Calculated properties

Crystal & Space group & System & Theory & Adsorption energy of CO by HSE06+D4 [eV] \\
\hline
CsPI₃ & P2₁/c & (122̄) slab & the study of adsorption in HSE06+D4 (starting from r2SCAN+rVV10's structures) & -0.25 \\
orthorhombic MgSiN₂ & Pna2₁ & (010) slab, slab: large & the study of adsorption in HSE06+D4 (starting from r2SCAN+rVV10's structures) & -1.21 \\